{"formula": "amorphous Ga-Zn-O with Ga:Zn = 5:1", "case": "O vacancy with two H 3.8 and 4.0 Å away (charge +1; as unbonded H and H on metal; the missing O was bonded to 3 Ga; the metals nearest to the vacant site are Ga at 1.7 Å, Ga at 2.1 Å, Ga at 2.5 Å, Ga at 3.0 Å and Ga at 3.4 Å)", "xc": "HSE06 on r2SCAN geometries", "remark": "not checked against measurements; a learned potential made the glass; this form is never the stable one in HSE06", "standard deviation σ of the entire In, Ga and H hyperfine pattern in ESR [mT]": 23.5, "standard deviation σ of the entire In, Ga and H hyperfine pattern in ESR after removing the nucleus with the largest contribution [mT]": 4.5, "participation ratio (PR) of the spin density as a fraction of a roughly 170-atom cell": 0.016}